DFT results

Zn₂CdHgMg₂As₄ in No. 110 by DFT (r2SCAN) => cell volume per atom 23.2 A^3/atom
LaFe6Pd2TlSb24 in R-3, temperature: 300 by DFT (r2SCAN) => lattice thermal conductivity along the most conductive direction at 300 K (BTE, r2SCAN) 2.33 W/mK, directionally averaged lattice thermal conductivity κl at 300 K for a monoisotopic composition (Peierls–Boltzmann equation, r2SCAN) 2.33 W/mK, r2SCAN BTE 4ph share of heat-carrying phonon scattering at T = 300 K 10.7 %, phonon MFP at 50% of cumulative κL at 300 K from the Boltzmann transport equation with r2SCAN 39.6 nm, r2SCAN phonon thermal conductivity in the a direction at 300 K from Boltzmann transport theory 2.31 W/mK, r2SCAN lattice thermal conductivity κL in the b direction at 300 K from the phonon Boltzmann equation 2.31 W/mK
SbSi₃Te₆ in No. 162 by HSE06+D3 => calculated bandgap 1.05 eV
germanium diselenide (GeSe₂) in No. 164 by optB86b-vdW => crystal density 5.56 g/cm³, energy above the convex hull of competing phases 79 meV atom⁻¹, total density of states (TDOS) at EF 0.33 per eV per atom [experiment: GeSe2 (amorphous): density 4.16 g/cm³ (293 K)]